First-principles data

freestanding buckled arsenene monolayer with one adsorbed Au atom / r2SCAN+rVV10 (remark: not checked against measurements) / defect formation energy in the neutral charge state, with the Au chemical potential set by fcc Au: 2.07 eV